## Zn<sub>2</sub>GaAlAs<sub>2</sub>S<sub>2</sub> (Pm)
G₀W₀@r2SCAN (with r2SCAN's spin-orbit coupling added) results
minimum vertical band gap from one-shot GW with spin-orbit coupling: 2.51 eV
calculated minimum direct gap minus fundamental gap from G0W0 with spin-orbit coupling: 0.03 eV

## GdSiO<sub>3</sub> (P2<sub>1</sub>/c)
r2SCAN results
maximum on-site magnetic moment: 6.85 μB
net magnetization: 0.00 T
energy of the lowest non-ferromagnetic order relative to the ferromagnetic state: -1 meV per magnetic atom

## technetium gallium silicide (Tc<sub>2</sub>Ga<sub>3</sub>Si) (P4mm)
r2SCAN results
ρ: 8.57 g/cm³
energy relative to competing phases: 100 meV atom⁻¹
atomization energy per atom: 4.57 eV/atom
density of states at the Fermi energy: 0.56 per eV per atom

## sodium copper oxide (NaCuO<sub>2</sub>) (C2/m), (100) slab
r2SCAN+U+rVV10 results
ionization energy: 5.81 eV

## VO2F (P4/n)
r2SCAN+rVV10 results
ρ: 2.71 g/cm³
atomization energy per atom: 5.52 eV/atom

## bismuth molybdenum oxide (BiMo<sub>2</sub>O<sub>6</sub>) (C2/c)
r2SCAN results
bulk modulus K: 132 GPa

## K3CaY3Sc6Ni6Bi8Se3 (P3m1)
r2SCAN results
ρ: 6.16 g/cm³
energy relative to competing phases: 65 meV atom⁻¹
atomization energy per atom: 4.13 eV/atom
density of states at the Fermi energy: 0.14 per eV per atom

## silver gallium oxide (Ag<sub>2</sub>GaO<sub>3</sub>) (C2/m)
r2SCAN results
formation enthalpy: -0.95 eV/atom